HfTiS4 in C2/m by r2SCAN+D3(BJ) => mean distance from the S site to its 3 nearest neighbours 2.478 Å
MnPtS4 in C2/m by r2SCAN+rVV10 => mean distance from the S site to its 3 nearest neighbours 2.371 Å